Simulation summary

r²SCAN-D4//ωB97X-D3(BJ) predicts that the oxidative addition Pt(CH3)2(CO)(g) + HCl(g) → PtH(CH3)2Cl(CO)(g) (remark: the same calculation in ωB97M-V missed its lab check on activation energies) has a ΔH‡(298 K) relative to separated reactants on the singlet surface of -21.2 kJ mol⁻¹.
RPBE on r²SCAN geometries predicts that Au on Si's site in NiSi in Pnma (remark: not checked against measurements) has an Au impurity formation energy, referenced to bulk Au and bulk Si of 1.42 eV.
rev-vdW-DF2 predicts that SiC adsorbed on Co/Si-terminated CoSi(100) (remark: this method missed its lab check) has a formation energy relative to CH4(g), SiH4(g) and H2(g) of 1.62 eV.
HSE06-D3(BJ)//r²SCAN+rVV10 predicts that the etch step (*N)3Si(NH2) + HCl(g) → (*N)3SiCl + NH3(g) (HCl replacing NH2) on non-crystalline Si3N4 with surface concentrations [NH2] = 4.3 nm⁻² and [NH] = 4.3 nm⁻² (at the Si that starts bonded to N at 1.73, N at 1.73, N at 1.79 and N at 1.79 Å, whose 1.73 Å bond breaks, 1.16 nm² cell) (remark: its edge-sharing tetrahedra may be unusually reactive; one patch of a glass that a learned potential made; one site of one small amorphous model; the surface is metastable, as it has a lower form) has a theoretical post-step slab gap (thin slab, incl. surface states, free of gaseous products) of 4.58 eV, a position of the slab's highest occupied electronic level after the step and loss of any gaseous product (vacuum level set to zero) of -5.63 eV and a lowest unoccupied eigenvalue of the reacted slab, referenced to the vacuum level, with no gas-phase products present of -1.05 eV.
B2GP-PLYP-D3(BJ)//ωB97X-D3(BJ) predicts that the gas-phase dissociative ionization e⁻ + InH3(CO) → InH2(CO) + H⁺ + 2 e⁻ (remark: not checked against measurements) has a thermochemical reaction threshold ΔE(0 K) of 16.57 eV.
scalar-relativistic Hartree-Fock predicts that the indium–iodine neutral-atom pair in isolation (lowest electronic state found, relative to the separate atoms) (remark: not checked against measurements) has an interatomic potential at 2.4 Å of -1.715 eV.
scalar-relativistic r²SCAN gives the argon–cesium neutral-atom pair in isolation (lowest electronic state found) a ΔE from the lowest to the next-lowest electronic configuration found at R = 1.3 Å of 0.57 eV, a ΔE from the lowest to the next-lowest electronic configuration found at R = 1.4 Å of 0.16 eV and a ΔE from the lowest to the next-lowest electronic configuration found at R = 1.5 Å of 0.85 eV.
r²SCAN+rVV10 predicts that the reaction SiH3Cl(g) → SiH3* + Cl* (dissociative adsorption) at two neighbouring top atoms (bare C and bare C) on 4H-SiC(000-1) with all other sites capped by H (0.98 nm² cell) (remark: this method missed its lab check on barriers; a spin crossing wasn't calculated; its electronic state is in doubt) has an Ea (relative to the adsorbed state) of 0.56 eV, a ΔETS with reactants at infinite separation as reference of 0.25 eV, an activation energy of the reverse reaction of 3.00 eV and a ΔE‡_overall, largest rise from any state to a subsequent one of 0.56 eV.
rev-vdW-DF2 gives the AlH3Cl/Mo(110) adsorption system (remark: a bond is so stretched that an adsorbate may be little more than its pieces; some starts fell apart, so it may be short-lived) a Bader net charge Q_ads of -0.66 e, an adsorption-induced work function change at a coverage of one adsorbate per 1.12 nm² of 0.47 eV and an upper end of the adsorbate's harmonic vibrational spectrum of 1472 cm^-1.
ωB97M-V//ωB97X-D3(BJ) predicts that gaseous COI2 (name: diiodooxocarbon) (remark: not checked against measurements) has an EA_vert of 0.93 eV and an adiabatic electron affinity (EA_a) of 2.47 eV.
RPBE//rev-vdW-DF2 predicts that CH3NH2* → CH2NH2* + H* on the Si-terminated tetragonal MoSi2(112) surface (remark: the barrier may be too low, as DFT didn't follow the whole path) has an Ea from the adsorbed reactant of 1.69 eV and a transition-state energy relative to the gas-phase reactant of 0.96 eV.
B2GP-PLYP-D3(BJ)//ωB97X-D3(BJ) gives the gas-phase dissociative electron attachment e⁻ + SnH3Et → SnH2Et + H⁻ (remark: not checked against measurements) a thermochemical reaction threshold ΔE(0 K) of 2.63 eV.
r2SCAN predicts that the Vac_Zn–Vac_O center in IGZO in P2/m (Ga and Zn ordered in rows, charge 0, on the O site with 2 Ga at 1.88 to 2.15 Å and 2 Zn at 1.97 Å) (remark: such values missed their lab check) has an oxygen 1s initial-state core-level shift (CLS) in binding energy with respect to the pristine crystal, for the one atom with the lower value among 2 inequivalent types 2.4 Å from the center of the defect of -0.82 eV, an O 1s BE shift vs. defect-free bulk in the initial-state approximation (single atom 2.4 Å from the defect centre, higher-valued of 2 environments at this distance) of -0.30 eV, an O 1s binding energy shift relative to defect-free bulk in the initial-state approximation (single atom 2.6 Å from the defect centre) of -0.89 eV, an O 1s binding energy shift relative to defect-free bulk in the initial-state approximation (single atom 2.8 Å from the defect centre) of -0.97 eV, an O 1s binding energy shift relative to defect-free bulk in the initial-state approximation (single atom 2.9 Å from the defect centre) of 1.01 eV and an oxygen 1s initial-state core-level shift (CLS) in binding energy with respect to the pristine crystal, for the one atom with the lower value among 2 inequivalent types 3.1 Å from the center of the defect of 0.47 eV.
PBEsol gives wurtzite GaN with Sc on 33.3% of the cation sites ((0001) film at -2% biaxial strain, one quasi-random Ga32Sc16N48 cell, single domain) (remark: not checked against measurements) a C11 of 288 GPa, a C12 of 151 GPa, a C13 of 128 GPa, a C33 of 271 GPa and a C44 of 62 GPa.
PBEsol gives the band of the antisymmetric Si-C stretch of CH3 bonded to Si (mixed with the rock of CH3 bonded to Si; 2 modes per cell) at the reacting site after the step C-H* + SiMe3(NMe2) → C-SiMe3* + HNMe2 on (111)-oriented diamond with hydrogen termination (one H per topmost C) (0.9 nm² cell) (remark: the product may have lower forms) an average interatomic distance in the bonds that stretch of 1.902 Å.
PBEsol on rescaled r²SCAN geometries predicts that an unsupported nanowire of diameter 0.48 nm with its axis along [110], made of tungsten disilicide in I4/mmm (6 atoms per repeat, as W2Si4) (remark: this method missed its lab check on elements' work functions; partly reconstructed from the ideal cut; run without spin, though it may be magnetic) has a workfunction ϕ of 4.48 eV.
transition-state theory on PBEsol gives an Rh self-adatom on Rh(111) (remark: the same calculation in r2SCAN+rVV10 missed its lab check on barriers; functionals disagree on its spin; only a scale, as the barrier is under 3 kT) a single-path hopping rate in the most favorable direction at 400 °C of 1.8e+11 s⁻¹.
transition-state theory on ωB97M(2)//PBE0-D3(BJ) predicts that the gas-phase reaction MoCp2H2 + H2 → MoCpH3 + CpH (remark: not checked against measurements; the saddle lies below the separated products; far from the other functionals; a ground state's spin is unsure; the products need a change of spin; oxidative addition wasn't searched) has a lg(k′/s⁻¹) at 200 °C and 100 Pa coreactant partial pressure, pseudo-first-order of -28.2, a lg(k′/s⁻¹) at 300 °C and 100 Pa coreactant partial pressure, pseudo-first-order of -21.2 and a lg(k′/s⁻¹) at 400 °C and 100 Pa coreactant partial pressure, pseudo-first-order of -16.3.
HSE06 predicts that polar orthorhombic (Pca21) HfO2 with Sr on 3.12% of the cation sites and compensating vacancies on 1.56% of the O sites (stress-free, one quasi-random Hf31SrO63 cell, single domain, axis 1 the long one and 3 along the polarization as counted from fluorite) (remark: not checked against measurements) has a piezoelectric constant e33 of -1.27 C m⁻², a piezoelectric constant e31 of -1.77 C m⁻², a piezoelectric constant e32 of -1.49 C m⁻², a piezoelectric constant e15 of -0.32 C m⁻² and a piezoelectric constant e24 of 0.45 C m⁻².
r²SCAN-D4//ωB97X-D3(BJ) predicts that the production of CF3⁻ plus MgCl by dissociative attachment of a free electron to vapor-phase Mg(CF3)Cl (remark: not checked against measurements) has a thermochemical reaction threshold ΔE(0 K) of 0.98 eV.
r²SCAN + T-matrix and Boltzmann transport gives Y_Si in zinc-blende GeSi (ordered model, charge +1, Y relaxed off the site, no free-carrier scattering, 1e20 defects/cm³) (remark: this method missed its lab check on dopants that give free carriers; rough, as its electronic state depends on the k-points; the real, disordered material conducts heat much less well; sensitive to a small gap between the defect's levels) a relative decrease in lattice thermal conductivity κL at 300 K of 77 % and an excess thermal resistivity at 300 K of 26 m K/kW.
r²SCAN on r²SCAN+rVV10 geometries gives the reaction Si-O + H2O → Si-OH + H-O of one molecule with one Si-O bond in amorphous Si44O66 (SiOₓ, x = 1.5) (at one 1.65 Å bond picked for a low transition state, with the attacked Si bonded to 3 O and 1 Si, and the leaving O to 2 Si at an angle of 121° to the bond) (remark: barely checked against measurements; the glass is a bond-switching model; probably about 0.2 eV too low, to judge by coupled cluster on molecules; the highest of 2 saddles) a transition-state energy relative to the gas-phase molecule and pristine glass of 0.79 eV and an energy barrier relative to the most stable pre-reaction complex at the bond of 1.14 eV.
DD-PBE0 on r²SCAN geometries predicts that an additional potassium atom in the amorphous Si2N2O matrix (charge +1, mean over cells) (remark: not checked against measurements; a learned potential made the glass; the guest binds to a flaw of the glass in some cells) has a ΔE‡ for 10 Å migration from the lowest-energy site of 5.06 eV.
RPBE//r²SCAN+rVV10 gives the reaction O-TaCl4* + H → O-TaCl3* + HCl (ligand's removal by a hydrogen atom; following O-H* + TaCl5 → O-TaCl4* + HCl; the grafted Ta is bonded to one O and one OH of the surface) on (101) face of α-cristobalite (SiO2) bearing 4.9 single silanols (≡Si–OH) per square nanometre (1.63 nm² cell) (remark: not checked against measurements; no other adsorption site was searched) a reactant adsorption energy (negative if bound) of 0.04 eV.